cubic In₂Pt in Fm3̄m by r2SCAN (remark: not checked against measurements) => Fermi surface area (both spin channels included) 32.2 Å⁻², average Fermi velocity 12.3 ×10⁵ m/s, Fermi-level DOS per atom 0.368 states/(eV atom)
hydrogenated amorphous silicon carbonitride (SiCN:H) with 39% H (modelled as Si36N22C28H54), reaction Si-C + H2O → Si-OH + H-C of one molecule with one Si-C bond, at one 1.89 Å bond picked as typical, with the attacked Si bonded to 3 N and 1 C, and the leaving C to 2 H and 2 Si at angles of 107°, 110° and 115° to the bond by PBE0-D3(BJ) on r2SCAN+rVV10 geometries (remark: not checked against measurements; the glass is a bond-switching model) => pre-reaction complex (PRC) formation energy from the free gas molecule and the empty glass host -0.41 eV
(OH + H)/Si(100)-(2×1) (one pair per dimer, all OH on one side of the row), N atom (in C12H33HfN4; bonded to H, 2 C and Hf) of reacted Hf(NEtMe)4 (turned into C12H33HfN4 (with H from the slab, on O)), coverage 0.42 × 10¹⁴ cm⁻² by r2SCAN on r2SCAN+rVV10 geometries (remark: other products may be lower) => ground-state partial charge on N from Bader analysis -1.21 e, final-state partial charge on N from Bader analysis, including the charge of the core hole -1.22 e, increase in the adsorbate's Bader electron population with the core hole (an overestimate of the charge transfer) 0.09
MnP-type nickel monosilicide in Pnma, Sb on the Si site (Sb(Si)) by RPBE (remark: not checked against measurements) => Ω_rel 11.1 Å^3, dE_f/dε for biaxial strain in the (001) plane, tension positive -146 meV/%, formation energy change per unit tensile strain under [100] uniaxial stress -31 meV/%
SiCl(NH₃) + Cl⁻ channel of DEA to gaseous SiCl₂(NH₃) by B2GP-PLYP-D3(BJ)//ωB97X-D3(BJ) (remark: not checked against measurements) => thermochemical reaction threshold ΔE(0 K) 0.89 eV
removal of one hydrogen atom from an isolated FeH₂(CO)₄ molecule to leave FeH(CO)₄ by B2GP-PLYP-D3(BJ)//ωB97X-D3(BJ) (remark: not checked against measurements) => bond strength (BDE, 0 K) 2.68 eV
a-Al₂O₃ with an OH site density of 7.2 sites/nm², tricarbonyl(cycloheptatriene)molybdenum adsorbed on a full inhibitor layer of butylphosphonic acid (bound by BuPO3H2 + OH* → PC4H10O3* + H2O; 5.4 per nm²), at a gas pressure of 10 Pa, in a 1.11 nm² simulation cell by transition-state theory on rev-vdW-DF2//r2SCAN+rVV10 (remark: not checked against measurements; one patch of a glass that a learned potential made; the reference layer relaxed to a lower form; the slab has a lower form; with estimated vibrations) => log10 of the equilibrium site occupancy (fraction of sites) by the intact molecule at 250 °C, neglecting reactions -8.6
a-Si₃N₄ (NH₂ areal density = 4.3 nm⁻², NH areal density = 4.3 nm⁻²), etch step (*N)2(*NH)SiF + HF(g) + H2O(g) → (*N)(*NH)SiF2 + *NH + H2O(g) (HF breaking the Si-N back bond (to *N), with H2O as the proton's relay), at the Si atom initially bonded to one F (1.61 Å) and three N (1.70, 1.78, 1.82 Å), 1.78 Å bond cleaved, 1.16 nm² surface cell by transition-state theory on HSE06-D3(BJ)//r2SCAN+rVV10 (remark: r2SCAN+rVV10 missed its lab check on barriers; a lower path may exist; its edge-sharing tetrahedra may be unusually reactive; one patch of a glass that a learned potential made; one site of one small amorphous model; the surface is metastable, as it has a lower form) => log10 k (k in s⁻¹, reaction from the adsorbed state, 25 °C) -15.1, log10 k (k in s⁻¹, reaction from the adsorbed state, 250 °C) -3.7, log10 k (k in s⁻¹, reaction from the adsorbed state, 600 °C) 2.4
monoclinic CuNbTe₂ in P2₁/m, DFT-r2SCAN optimised structure, b0 < a0 < c0 by LAK + Boltzmann transport with a constant relaxation time (remark: the same calculation in r2SCAN missed its lab check on Hall coefficients for a constant mean free path; so anisotropic that a polycrystal's value can lie far from the mean) => ordinary RH at 295 K (low-field limit, directional average, negative if electron-like) 3.21 ×10⁻¹⁰ m³/C
hydrogen interstitial near the interface of nitrided SiO₂ on polar 4H-SiC surfaces, 3.5 Å into the amorphous SiO2 from interface 1, the Si face, (0001), of 4H-SiC against nitrided SiO2, bonded to 1 C at charge +1, bonded to 1 Si at charge -1, Fermi level at the VBM of 4H-SiC, against H2 molecules by HSE06 (remark: one site in one model; not checked against measurements) => formation energy of the 0 charge state 2.31 eV
2H-aluminum nitride, complex of Mg on the Al site and O on the N site (Mg(Al)–O(N)), lowest formation energy configuration for each q by r2SCAN (remark: not checked against measurements) => defect relaxation volume for q = 0 3.1 Å^3, rate of change of formation energy with (001) in-plane biaxial tensile strain at charge 0 -82 meV/%, lowest slope of formation energy vs. tensile strain among defect orientations, uniaxial stress along [100], charge 0 -32 meV/%, highest slope of formation energy vs. tensile strain among defect orientations, uniaxial stress along [100], charge 0 -24 meV/%
an adlayer of NH2 on Ir(211), 1.09 nm² cell by optB88-vdW//rev-vdW-DF2 (remark: at best metastable in rev-vdW-DF2) => adsorbate formation energy averaged over the layer, 14.6 nm⁻², with chemical potentials set by NH₃(g) and H₂(g) 0.08 eV
CH₃O(ads) on Ni(111), slab cell with a surface area of 0.85 nm² by rev-vdW-DF2 (remark: not checked against measurements) => average formation energy per adsorbate at a coverage of 9.4 nm⁻², relative to gas-phase CH₄, H₂O and H₂ 1.07 eV, average formation energy per adsorbate at a coverage of 10.6 nm⁻², relative to gas-phase CH₄, H₂O and H₂ 1.26 eV
W in place of one Al atom 4.9 Å below the Al/Sc-terminated Al3Sc(111) surface by BEEF-vdW on rescaled rev-vdW-DF2 geometries (remark: the same calculation in rev-vdW-DF2 missed its lab check on pure metals) => substitution energy of W for Al relative to bulk W and bulk Al 1.47 eV
the gas-phase dissociative electron attachment e⁻ + SiH2(NiPr2) → SiH2 + NiPr2⁻ by B2GP-PLYP-D3(BJ)//ωB97X-D3(BJ) (remark: not checked against measurements) => thermochemical reaction threshold ΔE(0 K) 2.26 eV
ZnInGaO4 in R3m, Hf on Ga's site, ordered model, charge +1, no free-carrier scattering, 1e20 defects/cm³, averaged over directions by r2SCAN + T-matrix and Boltzmann transport (remark: this method missed its lab check on dopants that give free carriers; the defect's scattering is probably a little low; the real, disordered material conducts heat much less well) => phonon thermal conductivity at 200 K 33.9 W/m·K, phonon thermal conductivity at 400 K 15.3 W/m·K, phonon thermal conductivity at 600 K 9.98 W/m·K